Computed values

Task: estimate the r2SCAN+rVV10 result for Bi2In2Se5 in R3m (temperature: 300, grain: 20).
Answer: lattice contribution to the thermal conductivity at room temperature (directional average, single isotope per element, r2SCAN + BTE) 2.95 W/(m·K), Γ_4ph/Γ_total of heat-carrying phonons at room temperature (r2SCAN, BTE) 10.7 % and Λ50 at room temperature (phonon BTE, r2SCAN) 28.7 nm

Q: What does r2SCAN+rVV10 give for Bi4Te5S in R-3m (temperature: 300)?
A: The lattice contribution to the thermal conductivity at room temperature (directional average, single isotope per element, r2SCAN + BTE) is 1.49 W/(m·K), the Γ_4ph/Γ_total of heat-carrying phonons at room temperature (r2SCAN, BTE) is 10.1 % and the Λ50 at room temperature (phonon BTE, r2SCAN) is 24.3 nm.

Task: estimate the r2SCAN+D4 result for Sb8Te9 in R-3m (remark: without scattering by electrons).
Answer: lattice contribution to the thermal conductivity at room temperature (directional average, single isotope per element, r2SCAN + BTE) 1.37 W/(m·K) and highest directional κL at room temperature (r2SCAN+vdW) 1.8 W/(m·K)

Task: estimate the r2SCAN+rVV10 result for Mg3Al2Se6 in R-3m (temperature: 300).
Answer: lattice contribution to the thermal conductivity at room temperature (directional average, single isotope per element, r2SCAN + BTE) 5.15 W/(m·K), Γ_4ph/Γ_total of heat-carrying phonons at room temperature (r2SCAN, BTE) 7.5 % and Λ50 at room temperature (phonon BTE, r2SCAN) 27.3 nm

Task: estimate the r2SCAN+D4 result for Tb2NCl2 in P-3m1 (remark: without scattering by electrons; metallic, and in good metals electrons carry most of the heat; the lattice part leaves out scattering by electrons, so may be too high).
Answer: lattice contribution to the thermal conductivity at room temperature (directional average, single isotope per element, r2SCAN + BTE) 12.44 W/(m·K)

Task: estimate the r2SCAN+rVV10 result for GdH2Cl in R-3m (remark: without scattering by spins).
Answer: lattice contribution to the thermal conductivity at room temperature (directional average, single isotope per element, r2SCAN + BTE) 14.32 W/(m·K)